DFT results

α-cristobalite SiO2(101) with 4.9 single silanols per nm², band of the C-C stretch of CH3 bonded to C (mixed with the Si-O stretch of O bonded to C and Si; O-C stretch of CH2 bonded to C and O; one mode per cell) at the reacting site after the step O-H* + SiMe3(OEt) → O-SiMe2(OEt)* + CH4, 1.6 nm² cell; DFT (PBEsol) (remark: the product may have lower forms); ⟨d⟩ of the stretching bonds 1.506 angstrom
otherwise H-terminated Si(110), band of the Si-H stretch of SiH bonded to Ge and two Si (one mode per cell) at the reacting site after the step SiH2Cl2(g) → SiH2Cl* + Cl* (at two bonded surface atoms (bare Si and bare Ge)), 1.3 nm² cell; rev-vdW-DF2 (remark: the product may have lower forms); ⟨d⟩ of the stretching bonds 1.507 angstrom
β-Si3N4(0001) with 6.0 NH2 and 6.0 NH per nm², band of the Si-N stretch of NH bonded to Hf and Si (one mode per cell) at the reacting site after the step N-H* + Hf(MeCp)2Me(OMe) → N-Hf(MeCp)2(OMe)* + CH4, 1.5 nm² cell; rev-vdW-DF2 (remark: the product may have lower forms); ⟨d⟩ of the stretching bonds 1.735 angstrom
HfO2 (amorphous, surface OH: 6.7 nm⁻²), band of the Mo-O stretch of O bonded to Mo (one mode per cell) at the reacting site after the step O-H* + MoO2Cl2 → O-MoO2Cl* + HCl, 1.2 nm² cell; r²SCAN+rVV10 (remark: one small patch, and a learned potential made the glass; the product may have lower forms); ⟨d⟩ of the stretching bonds 1.680 angstrom; longitudinal Cartesian force constant between the bonded atoms 50.5 eV/Å²